Computed values

[DFT-r2SCAN] orthorhombic La₂(CN₂)NCl (Cmmm), calculated at 600 K: lattice thermal conductivity (kL) = 2.2 W/(m K), isotopically pure κph = 2.2 W/(m K), lattice thermal conductivity including grain-boundary scattering (100 nm grains) = 1.9 W/(m K), phononic thermal diffusivity = 1.1 mm²/s, heat-capacity-weighted anharmonic linewidth-to-frequency ratio in percent = 7.4
[DFT-r2SCAN] monoclinic TiGeO₄ (P2₁/c), calculated at 300 K: lattice thermal conductivity (kL) = 6.0 W/(m K), isotopically pure κph = 6.1 W/(m K), lattice thermal conductivity including grain-boundary scattering (100 nm grains) = 5.3 W/(m K), phononic thermal diffusivity = 2.0 mm²/s, heat-capacity-weighted anharmonic linewidth-to-frequency ratio in percent = 4.6
[r2SCAN+U] triclinic CrVMoO₇ (P-1), calculated at 300 K: lattice thermal conductivity (kL) = 3.2 W/(m K), isotopically pure κph = 3.3 W/(m K), lattice thermal conductivity including grain-boundary scattering (100 nm grains) = 2.7 W/(m K), phononic thermal diffusivity = 1.5 mm²/s, heat-capacity-weighted anharmonic linewidth-to-frequency ratio in percent = 2.0
[DFT-r2SCAN] triclinic Cs₂Al₂O(AsO₄)₂ (P-1), calculated at 300 K: lattice thermal conductivity (κl) along [100] = 1.6 W/(m K), κ_lat (b axis) = 1.7 W/(m K)
[r2SCAN+U] monoclinic MgCoP₄O₁₂ (C2/c), calculated at 300 K: lattice thermal conductivity (kL) = 2.7 W/(m K), isotopically pure κph = 2.7 W/(m K), lattice thermal conductivity including grain-boundary scattering (100 nm grains) = 2.2 W/(m K), phononic thermal diffusivity = 1.2 mm²/s, heat-capacity-weighted anharmonic linewidth-to-frequency ratio in percent = 1.8
[r2SCAN+U] KNiGa2(PO4)3·2H2O (C2/c), at 300 K: lattice thermal conductivity (κl) along [100] = 1.5 W/(m K), κ_lat (b axis) = 1.1 W/(m K)
[DFT-r2SCAN] monoclinic SbB₃O₆ (C2), calculated at 600 K: lattice thermal conductivity (kL) = 3.6 W/(m K), isotopically pure κph = 3.7 W/(m K), lattice thermal conductivity including grain-boundary scattering (100 nm grains) = 3.1 W/(m K), phononic thermal diffusivity = 1.2 mm²/s, heat-capacity-weighted anharmonic linewidth-to-frequency ratio in percent = 3.5
[r2SCAN+rVV10] monoclinic GeOSe (P2₁/c), calculated at 300 K: lattice thermal conductivity (kL) = 2.3 W/(m K), isotopically pure κph = 2.4 W/(m K), lattice thermal conductivity including grain-boundary scattering (100 nm grains) = 2.1 W/(m K), phononic thermal diffusivity = 1.5 mm²/s, heat-capacity-weighted anharmonic linewidth-to-frequency ratio in percent = 2.2
[DFT-r2SCAN] zabuyelite (Li2CO3) (C2/c), at 300 K: lattice thermal conductivity (kL) = 10 W/(m K), isotopically pure κph = 11 W/(m K), lattice thermal conductivity including grain-boundary scattering (100 nm grains) = 7.4 W/(m K), phononic thermal diffusivity = 4.0 mm²/s, heat-capacity-weighted anharmonic linewidth-to-frequency ratio in percent = 2.2 [experimental value: thermal conductivity 1.463 W/(m K) (solid)]
[DFT-r2SCAN] Sr2(SO3)(SO4) (Cm), at 300 K: lattice thermal conductivity (kL) = 2.3 W/(m K), isotopically pure κph = 2.3 W/(m K), lattice thermal conductivity including grain-boundary scattering (100 nm grains) = 1.8 W/(m K), phononic thermal diffusivity = 1.2 mm²/s, heat-capacity-weighted anharmonic linewidth-to-frequency ratio in percent = 2.9
[DFT-r2SCAN] monoclinic CsErP₂O₇ (P2₁/c), calculated at 300 K: lattice thermal conductivity (κl) along [100] = 0.96 W/(m K), κ_lat (b axis) = 0.87 W/(m K), lattice thermal conductivity along the c axis = 1.0 W/(m K)
[DFT-r2SCAN] monoclinic Ca₄HoO(BO₃)₃ (Cm), calculated at 300 K: κ_lat (b axis) = 1.6 W/(m K), lattice thermal conductivity along the c axis = 2.3 W/(m K)